## incoming Cl atom adsorbed on Ir(111) with 7.8 Cl per nm² already on the surface, periodic surface cell of 1.03 square nanometres
r2SCAN+rVV10//rev-vdW-DF2 results
remark: the same calculation in rev-vdW-DF2 missed its lab check on clean surfaces; the search may have missed a lower arrangement of the layer
adsorption energy (negative if bound): -2.36 eV
change in adsorption energy from the clean surface (positive if weaker): 1.04 eV

## PhEt adsorbed on α-cristobalite SiO2(101) with 4.9 single silanols per nm², adsorbed without dissociation, 0.61/nm²
r2SCAN+rVV10 results
remark: this method missed its lab check
adsorption energy (negative if bound): -0.69 eV

## acetylacetone (enol) adsorbed on W(110), with half a layer of O in threefold hollows (2×1), adsorbed without dissociation, 0.88/nm²
vdW-DF2 results
remark: not checked against measurements
adsorption energy (negative if bound): -0.28 eV

## EtOH adsorbed on a free monolayer of WS2, adsorbed without dissociation, 0.72/nm²
rev-vdW-DF2//r2SCAN+rVV10 results
remark: not checked against measurements
adsorption energy (negative if bound): -0.27 eV

## GaCl3 on a clean silicon (100) surface, p(2×2) reconstruction with asymmetric (buckled) dimers, adsorbed without dissociation, 0.85/nm²
r2SCAN+rVV10 results
remark: this method missed its lab check; partly dissociated, with a bond stretched by over 18%; counts from the monomer, though the vapour can be largely dimers; at best metastable, as a reacted form is lower in r2SCAN+rVV10
adsorption energy (negative if bound): -2.61 eV

## Si2H6 adsorbed on TiN(111) with a full monolayer of O at the next N lattice sites and 1/3 ML H bonded to the O, adsorbed without dissociation, 1.08/nm²
rev-vdW-DF2 results
remark: not checked against measurements; an idealized termination
adsorption energy (negative if bound): -0.39 eV

## SiF3N(CH3)2(ads) on Si-terminated TiSi2(111), C54 phase
optB88-vdW//rev-vdW-DF2 results
remark: the same calculation in rev-vdW-DF2 missed its lab check
adsorption energy (negative if bound): -0.62 eV
formation energy (against CH4(g), NH3(g), SiH4(g), HF(g) and H2(g)): -3.40 eV

## SiF4 adsorbed on amorphous Al2O3 with 7.2 OH per nm², coverage 0.90 per nm², intact
RPBE-D3//r2SCAN+rVV10 results
remark: not checked against measurements; one small patch, and a learned potential made the glass; the surface is metastable, as it has a lower form; a bond of the surface opens
adsorption energy (negative if bound): -0.70 eV